Simulation summary

formula	functional	remark	result
Nb3Te4(11-20) (P6_3/m)/BaSi2O5(100) (Pnma) interface	r2SCAN+rVV10	this method failed a lab check: work of separation	work of separation 0.186 J/m²
SrF2(111) (Fm-3m)/K2PdCl4(100) (P4/mmm) interface	r2SCAN+rVV10	-	work of separation 0.196 J/m²; shortest distance across 2.71 Å; interface dipole 0.769 eV
Bi2GeO5(100) (Cmc2_1)/SrMnO3(100) (Pm-3m) interface	r2SCAN+rVV10	-	work of separation 2.47 J/m²; shortest distance across 1.86 Å; interface dipole -0.189 eV
Ir(111)/Al2O3(01−12) (corundum structure) interface	r2SCAN+rVV10	this method failed a lab check: a work of adhesion's change between two substrates	work of separation 1.38 J/m²; work of adhesion (at most twice the metal's surface energy) 1.38 J/m²; contact angle 122 degrees
ScSb(100) (Fm-3m)/SnO2(110) (P4_2/mnm) interface	r2SCAN+rVV10	this method failed a lab check: work of separation	work of separation 1.20 J/m²
P6/mmm YCu5(10-10) on F-43m ZnS(110)	r2SCAN+rVV10	this method failed a lab check: work of separation	work of separation 1.69 J/m²
P-3m1 CaMg2N2(10-11) on Ibam Na3AgO2(011)	r2SCAN+rVV10	-	work of separation 0.931 J/m²; shortest distance across 1.95 Å; interface dipole 0.471 eV
TiO(001) (C2/m)/AlN(10-10) (P6_3mc) interface	r2SCAN+rVV10	this method failed a lab check: work of separation	work of separation 2.14 J/m²